Within HSE12s, Zr3Ir2NiZnAl2 [Amm2] (at the lattice parameters of Ti3Ir2NiZnAl2) is found to have a theoretical bandgap of 0.00 eV. Within PBEsol, niobium vanadium nitride (NbVN2) [Imm2] (-1.2% [001] uniaxial strain) is found to have a D(E) averaged from about 0.2 eV below to about 0.2 eV above EF of 0.148 states/eV per atom, a direction-averaged resistivity scaling figure of merit (ρ0λ) of 49.31 10⁻¹⁶ Ω m², a strain energy of 2.256 meV atom⁻¹, a σ (uniaxial, tension positive) of -6.264 GPa and an average vF of 2.892 10⁵ m/s. K2YBiS4 [P2/m] was studied in PBEsol, where its bulk modulus equals 44 GPa. Within SCAN+rVV10, Ni4SiAs3 [P-6m2] is found to have a D(E) averaged from about 0.2 eV below to about 0.2 eV above EF of 0.413 states/eV per atom. Within r2SCAN, wurtzite CdS (-1% [1-100] uniaxial strain) is found to have a lowest optical phonon frequency at Γ (imaginary shown as negative) of 41.21 cm⁻¹, a κl,avg (300 K) of 14.11 W/mK, a lattice thermal conductivity perpendicular to the c axis at room temperature of 13.85 W/mK, a c-axis κ_lat at room temperature of 14.62 W/mK and a Tr(κL)/3 at room temperature with zero isotopic mass variance of 14.86 W/mK. Experiment gives unstrained CdS (P63mc) a thermal conductivity of 15.9 W/(m K) (287 K) and a thermal conductivity of 20 W/(m K) (along c, 300 K). Experiment gives unstrained CdS (greenockite, P63mc) a thermal conductivity of 14 W/(m K) (in the basal plane). Within rVV10, RbHI2 [C2/c] is found to have a volume per atom of 40.1 Å^3/atom. Within r2SCAN, Ba3As2P4N8O6 [P-1] (+2.4% [001] uniaxial strain) is found to have a static k value of 11.4. Within HSE06, ZnSnAsSb [Cc] is found to have a heat of formation of -0.18 eV per atom. Ca3Ag2Ga [P4/mmm] was studied in PBEsol, where its out-of-plane (c-axis) ρλ product equals 17.83 10⁻¹⁶ Ω m². Within PBEsol, In2AlP2As [Cm] (at a pressure of 2 GPa) (remark: without LO-TO splitting) is found to have a maximum zone-center phonon frequency (no LO-TO splitting) of 418 cm⁻¹. ordered Mg0.25Cd0.75Se0.25S0.75 [R3m] was studied in r2SCAN+D3(BJ)-ATM, where its mean electronic dielectric constant ε∞ equals 5.148 and its long-wavelength index of refraction (isotropic average) equals 2.269. Ba2RuZnO6 [Fm-3m] was studied in HSE06 (remark: not the ground state), where its volume per atom equals 13.1 Å^3/atom. tetragonal KN3 [I4/mcm] (-3% uniaxial strain along [100]) was studied in GW (G0W0@HSE06), where its theoretical bandgap equals 7.55 eV. Within HSE06, Sn3Si2Ge [Imm2] (-1% (001) biaxial strain) (remark: without LO-TO splitting) is found to have a maximum zone-center phonon frequency (no LO-TO splitting) of 397 cm⁻¹. Within r2SCAN+SOC, the La-Hf-Hg-In compound LaHf2Hg3In6 [C2/m] is found to have a volume per atom of 23.0 Å^3/atom. Within HSE06, cesium gold bromide (Cs4AuBr3) [Cmmm] is found to have a theoretical bandgap of 4.01 eV. indium gallium phosphide (InGa6P7) [R3m] was studied in r2SCAN, where its a-axis lattice constant equals 3.898 Å, its lattice constant c equals 67.04 Å, its crystallographic density Dx equals 4.234 g/cm^3, its nearest-neighbor distance averaged over all atoms equals 2.369 Å, its shortest Ga–neighbor distance in the first coordination shell equals 2.347 Å and its longest Ga bond length in the first coordination shell equals 2.380 Å. Within HSE06, zinc oxide (ZnO) [F-43m] (+3.38% [001]/[110] shear strain) is found to have a theoretical smallest valence-to-conduction band gap at the same k-point of 2.182 eV. Measurements on unstrained ZnO (zinc blende, F-43m) find a band gap of 3.27 eV. Within BEEF-vdW, ordered Cs0.25Rb0.25K0.5CdAs [C2/m] (+2.4% [001] uniaxial strain) is found to have a theoretical bandgap of 0.00 eV. Within LDA, RuCu [P4/mmm] is found to have a heat of formation of 0.40 eV per atom. rubidium aluminum fluoride (Rb2AlF6) [P-3m1] was studied in PBEsol, where its bulk modulus equals 26 GPa. Within r2SCAN, the La-Au compound LaAu4 [I4/mmm] is found to have an elastic constant C33 of 139.0 GPa, an elastic constant C44 of 12.43 GPa, a Poisson's ratio (Hill) of 0.421, a longitudinal wave speed cL in a polycrystal of 3.010 km/s, a transverse elastic wave velocity in the polycrystal of 1.114 km/s and a θD^el of 134.9 K. Within M06, Al2CO [R-3m] (+3% (11-20) biaxial strain) is found to have a theoretical smallest valence-to-conduction band gap at the same k-point of 2.264 eV. the Sr-Mg-In compound SrMg2In [F-43m] was studied in PBEsol, where its electrical resistivity at 300 K equals 15.2 μΩ cm.